Simulation summary

Rb2CrF8 (C2/m) by r²SCAN => magnitude of the VBM offset between spin channels 0.57 eV
ZnNiAu2O6 (C2/c) by r2SCAN+U => electric field gradient Vzz at Au 6.17 ×10²¹ V/m², Au-site field-gradient asymmetry parameter 0.39, unsigned quadrupole coupling constant (QCC) of Au 81.6 MHz, max. NQR freq. (Au) 41.8 MHz
orthorhombic AuInGeS₃ (Cmcm), electron carriers by HSE06 with spin–orbit coupling => S (300 K, doping 1e+21 cm⁻³) -47 μV K⁻¹
CeHf7O16 (P1) by GW (G₀W₀@r2SCAN) => computed VBM–CBM gap 3.92 eV